TiMo2S3Se3 (space group Cm, monoclinic), two-dimensional crystal, thickness 1 layer
functional: rMS-RPBEl
remark: doubtful: it includes the strain energy of another functional's geometry
E_f: -0.77 eV atom⁻¹

TiAlCu3 (space group R3m)
functional: r²SCAN
remark: doubtful: it includes the strain energy of another functional's geometry
E_f: -0.16 eV atom⁻¹

Cs3RbOBr2 (space group Immm, orthorhombic)
functional: vdW-DF-C09
remark: doubtful: it includes the strain energy of another functional's geometry
E_f: -1.84 eV atom⁻¹

NiTa2S6 (space group C2/m)
functional: HSE06+D3(BJ)
remark: doubtful: it includes the strain energy of another functional's geometry
E_f: -1.09 eV atom⁻¹